First-principles data

## Sn₂PtS₃Se₃ (Cm)
rVV10 results
lowest q = 0 optical phonon frequency ν_opt (minus sign if imaginary): 51.78 cm⁻¹

## LiSi2As3 (Imm2)
PBEsol results
lowest q = 0 optical phonon frequency ν_opt (minus sign if imaginary): 37.26 cm⁻¹

## PdNi₂Al (P4/mmm), -0.5% uniaxial strain along [001]
HSE06 results
lowest q = 0 optical phonon frequency ν_opt (minus sign if imaginary): 154.7 cm⁻¹

## Ga2Te5 (I4/m), +2.4% uniaxial strain along [001], other dimensions held
r2SCAN results
lowest q = 0 optical phonon frequency ν_opt (minus sign if imaginary): 64.80 cm⁻¹
direction-averaged optical dielectric constant: 11.80
n∞ (orientational average): 3.436

## Ge5Si3 (R3m), +2.4% uniaxial strain along [11-20], other dimensions held
PET-OMAD-S (machine-learned potential) results
lowest q = 0 optical phonon frequency ν_opt (minus sign if imaginary): 54.72 cm⁻¹

## ScNiAs (F-43m)
LDA results
lowest q = 0 optical phonon frequency ν_opt (minus sign if imaginary): 224.2 cm⁻¹

## SiO2 (P6322), +2.4% uniaxial strain along [0001]
AM05 results
lowest q = 0 optical phonon frequency ν_opt (minus sign if imaginary): 38.73 cm⁻¹

## ZrFe₂Ga (Fm-3m)
PBEsol results
lowest q = 0 optical phonon frequency ν_opt (minus sign if imaginary): 199.5 cm⁻¹

## ordered Mg₀.₇₅Hg₀.₂₅Te (Pm)
PBEsol results
lowest q = 0 optical phonon frequency ν_opt (minus sign if imaginary): 23.43 cm⁻¹

## CaNiZnAl₂ (I4mm)
PET-OMat-S (machine-learned potential) results
lowest q = 0 optical phonon frequency ν_opt (minus sign if imaginary): 123.8 cm⁻¹

## BaCa2MgSi2O8 (P-3)
CAM-B3LYP results
lowest q = 0 optical phonon frequency ν_opt (minus sign if imaginary): 86.07 cm⁻¹

## Pb₂CdSnSe₄ (R3m), -0.8% uniaxial strain along [0001]
r2SCAN results
lowest q = 0 optical phonon frequency ν_opt (minus sign if imaginary): 34.30 cm⁻¹

## Sc₂C (P-3m1), -1% biaxial strain in the (0001) plane
r2SCAN results
lowest q = 0 optical phonon frequency ν_opt (minus sign if imaginary): 206.9 cm⁻¹

## CdTlAs₃O₆ (R3)
MACE-MPA-0 (machine-learned potential) results
lowest q = 0 optical phonon frequency ν_opt (minus sign if imaginary): 42.06 cm⁻¹

## Ta₂V₃Cr (R-3m), on the lattice of Zr2V3Cr
PBEsol results
lowest q = 0 optical phonon frequency ν_opt (minus sign if imaginary): 136.4 cm⁻¹

## VNbMoP₃ (R3), +0.8% biaxial strain in the (0001) plane
SevenNet-0 (machine-learned potential) results
lowest q = 0 optical phonon frequency ν_opt (minus sign if imaginary): 105.0 cm⁻¹